Simulation summary

HfCrAl6 (space group P4/mmm, tetragonal) | DFT (r2SCAN) | ε″ (interband, 3 eV): 20 | ε″ (interband, 5 eV): 12
CsAcS2 (space group R-3m, rhombohedral) | r2SCAN+rVV10 shifted to the HSE06 gap | direct-transition absorption onset at α = 1 × 10⁴ cm⁻¹: 3.68 eV | calculated E_onset − E_g: 0.11 eV | direct-transition absorption onset at α = 10 × 10⁴ cm⁻¹: 3.94 eV | linear absorption coefficient (direct transitions, 589 nm): 0.00 per μm | theoretical maximum power conversion efficiency of a 0.5 μm thick solar cell from direct absorption: 0.6 %